At the r2SCAN on HSE06 geometries level, the O<sub>i</sub>–Ge<sub>Y</sub> complex in bixbyite yttrium(III) oxide (charge +2, spin 1/2, on the Y site with 6 O at a mean 2.28 Å, about C1 symmetry, nucleus: O with 4 Y at 2.23 to 2.34 Å, 2.73 Å from the atom with the most spin) (remark: in a test radical the isotropic part was over 25% off the all-electron value) shows an isotropic ¹⁷O HFCC of -13.5 MHz and an anisotropic part b of the ¹⁷O hyperfine interaction (A∥ = a<sub>iso</sub> + 2b) of -13.3 MHz.
At the DD-PBE0 on HSE06 geometries level, the B<sub>Mg</sub>–B<sub>Mg</sub> complex in magnesia (MgO) (charge +1, spin 1/2, about C2 symmetry, nucleus: O with 1 B at 1.49 Å and 5 Mg at 2.10 to 2.41 Å, 1.49 Å from the atom with the most spin, mean of 2 alike) (remark: this charge is never the stable one) shows an isotropic ¹⁷O HFCC of -25.3 MHz, an anisotropic part b of the ¹⁷O hyperfine interaction (A∥ = a<sub>iso</sub> + 2b) of -10.6 MHz, a ¹⁷O quadrupole coupling constant of -4.56 MHz and a Voronoi atomic spin population ρ of 0.059 electrons.
According to PBEsol on HSE06 geometries, the H<sub>i</sub>–Y<sub>Hf</sub> complex in monoclinic hafnium dioxide [P2<sub>1</sub>/c] (charge +1, spin 1/2, about C1 symmetry, nucleus: O with 3 Hf at 2.06 to 2.16 Å, 2.64 Å from the atom with the most spin) has an isotropic ¹⁷O HFCC of -9.13 MHz, an anisotropic part b of the ¹⁷O hyperfine interaction (A∥ = a<sub>iso</sub> + 2b) of -17.2 MHz, a ¹⁷O quadrupole coupling constant of -1.57 MHz and a Voronoi atomic spin population ρ of 0.111 electrons.
At the PBEsol on HSE06 geometries level, Tc<sub>Ti</sub> in antiferrodistortive strontium titanium oxide (charge +1, spin 1, about C1 symmetry, nucleus: O with 1 Ti at 1.90 Å, 1 Tc at 2.01 Å and 2 Sr at 2.71 to 2.75 Å, 2.01 Å from the atom with the most spin) (remark: some of the distortion may be the host's own) shows an isotropic ¹⁷O HFCC of 1.92 MHz, an anisotropic part b of the ¹⁷O hyperfine interaction (A∥ = a<sub>iso</sub> + 2b) of 2.03 MHz, a ¹⁷O quadrupole coupling constant of -2.35 MHz and a Voronoi atomic spin population ρ of 0.069 electrons.
At the r2SCAN on HSE06 geometries level, the Y<sub>Hf</sub>–La<sub>Hf</sub> complex in zircon-type hafnium orthosilicate (charge 0, spin 1, about C1 symmetry, nucleus: O with 1 Si at 1.66 Å and 2 Hf at 2.18 to 2.29 Å, 2.26 Å from the atom with the most spin) (remark: the defect's images may have set the spin's place; in a test radical the isotropic part was over 25% off the all-electron value) shows an isotropic ¹⁷O HFCC of -31.0 MHz and an anisotropic part b of the ¹⁷O hyperfine interaction (A∥ = a<sub>iso</sub> + 2b) of -26.3 MHz.
According to r2SCAN on HSE06 geometries, K on Ga's site in β-Ga2O3 [C2/m] (charge -1, spin 1/2, on the Ga site with 6 O at a mean 2.00 Å, about C1 symmetry, nucleus: O with 2 Ga at 1.91 to 2.08 Å and 1 K at 2.35 Å, with the most spin) (remark: this charge is never the stable one; in a test radical the isotropic part was over 25% off the all-electron value) has an isotropic ¹⁷O HFCC of -104 MHz and an anisotropic part b of the ¹⁷O hyperfine interaction (A∥ = a<sub>iso</sub> + 2b) of -114 MHz.
According to PBEsol on HSE06 geometries, Hf on Al's site next to a vacancy of O in θ-Al2O3 [C2/m] (charge 0, spin 1/2, on the Al site with 6 O at a mean 1.93 Å and the O site with 3 Al at a mean 1.79 Å, about Cs symmetry, nucleus: O with 2 Al at 1.75 to 1.89 Å and 1 Hf at 2.07 Å, 2.07 Å from the atom with the most spin, mean of 2 alike) has an isotropic ¹⁷O HFCC of -0.28 MHz, an anisotropic part b of the ¹⁷O hyperfine interaction (A∥ = a<sub>iso</sub> + 2b) of -4.98 MHz and a Voronoi atomic spin population ρ of 0.044 electrons.
According to HSE06, the Nb<sub>Sn</sub>–Al<sub>Sn</sub> complex in rutile stannic oxide [P4<sub>2</sub>/mnm] (charge +1, spin 1/2, about Cs symmetry, nucleus: O with 1 Al at 2.03 Å and 2 Sn at 2.22 to 2.25 Å, with the most spin) has an isotropic ¹⁷O HFCC of -53.8 MHz, an anisotropic part b of the ¹⁷O hyperfine interaction (A∥ = a<sub>iso</sub> + 2b) of -129 MHz, a ¹⁷O quadrupole coupling constant of -13.0 MHz, an EFG asymmetry parameter η of 0.10, a Voronoi atomic spin population ρ of 0.876 electrons and a spin-up minus spin-down s occupation in the atom's PAW sphere of 0.013 electrons.
At the PBEsol on HSE06 geometries level, the B<sub>Si</sub>–B<sub>Si</sub> complex in sinoite (disilicon dinitride oxide) (charge -1, spin 1/2, about C1 symmetry, nucleus: O with 1 B at 1.46 Å and 1 Si at 1.61 Å, 2.47 Å from the atom with the most spin) shows an isotropic ¹⁷O HFCC of -16.7 MHz, an anisotropic part b of the ¹⁷O hyperfine interaction (A∥ = a<sub>iso</sub> + 2b) of -7.50 MHz, a ¹⁷O quadrupole coupling constant of -6.03 MHz and a Voronoi atomic spin population ρ of 0.046 electrons.
According to r2SCAN on HSE06 geometries, the Si<sub>Zr</sub>–N<sub>O</sub> complex in monoclinic zirconium oxide (charge 0, spin 1/2, on the O site with 4 Zr at a mean 2.21 Å, about C1 symmetry, nucleus: O with 1 Si at 1.65 Å and 2 Zr at 2.09 to 2.19 Å, 2.66 Å from the atom with the most spin) (remark: this charge is never the stable one; in a test radical the isotropic part was over 25% off the all-electron value) has an isotropic ¹⁷O HFCC of -7.33 MHz and an anisotropic part b of the ¹⁷O hyperfine interaction (A∥ = a<sub>iso</sub> + 2b) of -4.01 MHz.
According to PBEsol on HSE06 geometries, the Ti<sub>Hf</sub>–La<sub>Zr</sub> complex in ordered Hf<sub>0.5</sub>Zr<sub>0.5</sub>O<sub>2</sub> [Pc] (polar orthorhombic phase, Hf and Zr in alternate (001) planes, charge 0, spin 1/2, about C1 symmetry, nucleus: O with 2 Zr at 2.04 to 2.17 Å and 1 Hf at 2.13 Å, 2.71 Å from the atom with the most spin) (remark: a lower, rearranged state exists) has an isotropic ¹⁷O HFCC of -1.21 MHz, an anisotropic part b of the ¹⁷O hyperfine interaction (A∥ = a<sub>iso</sub> + 2b) of -4.74 MHz, a ¹⁷O quadrupole coupling constant of 1.17 MHz and a Voronoi atomic spin population ρ of 0.029 electrons.
According to HSE06, Ni<sub>La</sub> in hexagonal lanthanum(III) oxide (charge -1, spin 1, about C3v symmetry, nucleus: O with 1 Ni at 2.00 Å and 3 La at 2.33 Å, 2.0 Å from the atom with the most spin) has an isotropic ¹⁷O HFCC of -18.0 MHz, an anisotropic part b of the ¹⁷O hyperfine interaction (A∥ = a<sub>iso</sub> + 2b) of -6.42 MHz, a ¹⁷O quadrupole coupling constant of -3.15 MHz, an EFG asymmetry parameter η of 0.00, a Voronoi atomic spin population ρ of 0.069 electrons and a spin-up minus spin-down s occupation in the atom's PAW sphere of 0.004 electrons.
At the PBEsol on HSE06 geometries level, Ga<sub>Ge</sub> in tetragonal germanium oxide (charge 0, spin 1/2, about Cs symmetry, nucleus: O with 2 Ge at 1.97 to 2.00 Å and 1 Ga at 2.06 Å, with the most spin) shows an isotropic ¹⁷O HFCC of -14.0 MHz, an anisotropic part b of the ¹⁷O hyperfine interaction (A∥ = a<sub>iso</sub> + 2b) of -48.8 MHz, a ¹⁷O quadrupole coupling constant of 0.28 MHz and a Voronoi atomic spin population ρ of 0.329 electrons.
At the DD-PBE0 on HSE06 geometries level, Co on Ti's site in rutile TiO2 [P42/mnm] (charge +2, spin 3/2, about Cs symmetry, nucleus: O with 1 Co at 1.81 Å and 2 Ti at 2.22 to 2.24 Å, 2.57 Å from the atom with the most spin) (remark: a lower, rearranged state exists) shows an isotropic ¹⁷O HFCC of -14.6 MHz, an anisotropic part b of the ¹⁷O hyperfine interaction (A∥ = a<sub>iso</sub> + 2b) of -35.0 MHz, a ¹⁷O quadrupole coupling constant of -8.28 MHz and a Voronoi atomic spin population ρ of 0.707 electrons.
According to PBEsol on HSE06 geometries, Ge on Si's site next to S on O's site in α-quartz SiO2 [P3221] (charge -1, spin 1/2, about C1 symmetry, nucleus: O with 2 Si at 1.60 to 1.62 Å, 4.24 Å from the atom with the most spin) (remark: a lower, rearranged state exists) has an isotropic ¹⁷O HFCC of -9.02 MHz, an anisotropic part b of the ¹⁷O hyperfine interaction (A∥ = a<sub>iso</sub> + 2b) of -1.28 MHz, a ¹⁷O quadrupole coupling constant of -4.74 MHz and a Voronoi atomic spin population ρ of 0.009 electrons.
According to PBEsol on HSE06 geometries, Cu on Zn's site next to N on O's site in wurtzite ZnO [P63mc] (charge +3, spin 1/2, about Cs symmetry, nucleus: O with 4 Zn at 1.90 to 2.02 Å, 3.02 Å from the atom with the most spin, mean of 2 alike) (remark: may be spin-contaminated) has an isotropic ¹⁷O HFCC of -0.92 MHz, an anisotropic part b of the ¹⁷O hyperfine interaction (A∥ = a<sub>iso</sub> + 2b) of -0.92 MHz, a ¹⁷O quadrupole coupling constant of -1.64 MHz and a Voronoi atomic spin population ρ of 0.005 electrons.